First-principles data

r2SCAN+rVV10 predicts that the reaction O-H* + (O)2MoCl3* → (O)3MoCl2* + HCl (later ligand exchange; following O-H* + MoCl5 → O-MoCl4* + HCl and then O-H* + O-MoCl4* → (O)2MoCl3* + HCl; the grafted Mo is bonded to two O of the surface) on amorphous SiO2 with 4.1×10¹⁴ OH/cm² (slab model with a 1.45 nm² lateral cell) (remark: one patch of a glass that a learned potential made) has a new Mo-O bond length in the product of 2.07 Å.